DFT results

At the r2SCAN+rVV10 level, a Pca2_1 HfO2 (010) slab in vacuum (6 cation layers) (polar c axis, 2×1 supercell, clean surfaces) (remark: not checked against measurements) shows a cation layer 1–2 spacing (numbering from the higher-E_vac side) of 2.427 Å, a cation layer 2–3 spacing (numbering from the higher-E_vac side) of 2.668 Å, a cation layer 3–4 spacing (numbering from the higher-E_vac side) of 2.336 Å, a cation layer 4–5 spacing (numbering from the higher-E_vac side) of 2.668 Å and a cation layer 5–6 spacing (numbering from the higher-E_vac side) of 2.430 Å.
At the HSE level, a H_i-Si_Al pair in alpha-Al2O3 (ground-state configuration in each charge state) (remark: not checked against measurements) shows a transition level ε(0/1-) measured from the VBM of 6.48 eV, a pressure derivative of the (0/-1) level position above the valence-band maximum of 22 meV/GPa and a shift per unit pressure of the (0/-1) trap depth measured from the conduction band edge, E_C − E_T of 29 meV/GPa.
At the r2SCAN+rVV10//rev-vdW-DF2 level, the reaction Ir(EtCp)(chd)* → Ir(EtCp)* + chd* on Ir(211) (chd: 1,3-cyclohexadiene) (remark: the same calculation in rev-vdW-DF2 missed its lab check; no saddle was found on the path) shows an energy of the highest point on the proposed path relative to the adsorbed reactant of 0.81 eV and a barrier along the proposed path, relative to the gas-phase reactant of -4.88 eV.
According to PBEsol on r2SCAN geometries, interstitial hydrogen at a coherent (111) twin boundary in Ru in Fm-3m, No. 225 (remark: not checked against measurements) has an E_seg at the most favorable fault site, negative for attraction to the fault of 0.166 eV and a ΔE_seg (most favorable site near the fault, negative = segregation favored) of 0.015 eV.
At the r2SCAN+rVV10 level, the reaction Si-O + H2O → Si-OH + H-O of one molecule with one Si-O bond in glassy Si2N2O (attack on Si bonded to 1 O and 3 N, cleaving one typical 1.64 Å bond to O that bridges 2 Si at 128°) (remark: a learned potential made the glass) shows a ZPE correction to the energy of the unreacted molecule next to the bond (relative to the free gas and bare glass) of 0.09 eV.
According to B2GP-PLYP-D3(BJ)//ωB97X-D3(BJ), the gas-phase dissociative electron attachment e⁻ + SiF3(OSiMe3) → SiF2(OSiMe3)⁻ + F (remark: not checked against measurements) has a 0 K thermochemical threshold energy of 5.02 eV.
According to harmonic transition-state theory on r2SCAN+rVV10//rev-vdW-DF2, the surface reaction Co(TMEDA)Cl2(ads) + Al(CH3)2Cl(ads) → Co(TMEDA)Cl(ads) + Al(CH3)2Cl2(ads) on CoAl(110) with Al/Co termination (tmeda: tetramethylethylenediamine) (remark: the same calculation in rev-vdW-DF2 missed its lab check on barriers; a bond is so stretched that an adsorbate may be little more than its pieces; a pose with a barely broken bond is lower; the energy of spin polarization is rev-vdW-DF2's; close to its periodic image, so may depend on the cell's size; may be too high, as its change with spin is borrowed; only an estimate, as no saddle converged; the slab's lower magnetic state isn't used; further bonds break past the saddle) has a log₁₀(k_−1/s⁻¹), reverse step, per site with θ = 1 for each reacting adsorbate, T = 300 °C of -3.8.
At the r²SCAN level, C substituting for O in a stack of amorphous HfO2 sandwiched between TiN(001) electrodes, with 5.2 nm⁻² of excess O (interface 1, first electrode layer from the oxide, 1 hafnium and 1 titanium neighbours, N = 8.6×10¹³ cm⁻²) (remark: one site in one model; the defect moves or rebonds away from this site; includes a wider rearrangement of the stack; only its sign was checked against measurements) shows a shift in electron barrier height (positive if the EWF increases) of -0.13 eV.
At the DD-PBE0 on HSE06 geometries level, Co_i in diamond cubic Si in Fd-3m, No. 227 (charge +1, spin 1, about Td symmetry, nucleus: Si with 4 Si at 2.35 to 2.36 Å, 4.73 Å from the atom with the most spin, mean of 4 alike) shows a N↑ − N↓ in the atom's Voronoi cell of -0.001 electrons.
At the HSE06 on r2SCAN geometries level, an O atom (bonded to 1 In and 3 Zn at 1.89 to 2.17 Å) in amorphous In-Zn-O with In:Zn = 1:2 (quenched structure 2, no defects) (remark: such values missed their lab check; a learned potential made the glass) shows a ¹⁷O quadrupolar coupling constant C_Q of -3.87 MHz.
According to r2SCAN+rVV10, HexSH adsorbed on dried amorphous SiO2, with strained, exposed Si and 1.4 free OH per nm² (coverage 0.69 per nm², intact) (remark: this method missed its lab check; one small patch, and a learned potential made the glass; the surface is metastable, as it has a lower form) has an adsorption energy E_ads (negative = exothermic) of -1.27 eV.
According to r²SCAN, the (334)[1-10] symmetrical tilt grain boundary in the β phase of tin (remark: r2SCAN puts another bulk phase lower; a lower structure may exist; the boundary is a wide layer) has a maximum interstitial hole radius (hole center to nearest nucleus) of 2.88 Å.
At the r2SCAN+rVV10 level, a Pca2_1 ZrO2 (111) slab in vacuum (5 cation layers) (polar axis c, with 1 × (O²⁻ added on the positive face and O²⁻ taken off on the negative face) per 46 Å² cell) (remark: not checked against measurements; the k-mesh can miss a band edge) shows an ionization energy at the positive polar face of 6.18 eV, an ionisation energy I of the surface with negative bound charge of 5.99 eV, an electron affinity of the positive polar surface of 2.20 eV, an electron affinity of the negative polar surface of 2.01 eV and a theoretical E_g (counting any surface states) of 4.0 eV.
According to r²SCAN, HfOsSi in P-62m, No. 189 (remark: not checked against measurements; the lattice has imaginary phonons at 295 K in one or more functionals) has a Si s-orbital share of the PDOS at E_F of 2 %, a PDOS_Si-p(E_F)/ΣPDOS(E_F) of 14 % and a PDOS_Si-d(E_F)/ΣPDOS(E_F) of 1 %.
According to PBEsol on rescaled r2SCAN geometries, an excess oxygen atom in a-WSi2 (in one cell, at the highest saddle of the easiest endless path, with nearby atoms Si 1.76, Si 1.92, W 2.42, W 2.47, W 2.66 Å away, without zero-point energy) (remark: not checked against measurements; for H in metallic glasses such barriers are mostly above the measured ones; a learned potential made the glass) has an activation energy for permeation per atom relative to triplet O2 gas of -0.53 eV and a diffusion barrier of 2.82 eV.
According to RPBE//rev-vdW-DF2, atomic nickel adsorbed as a layer on Al/Ni-terminated NiAl(110) (0.94 nm² of surface per periodic cell) (remark: not checked against measurements; lies above a mixture of thinner and denser layers in rev-vdW-DF2; the program warned about an electronic state) has a ΔE_f per adsorbate at 10.7 nm^-2 vs. Ni(s), mean of 0.32 eV and a ΔE_f per adsorbate at 14.9 nm^-2 vs. Ni(s), mean of 0.19 eV.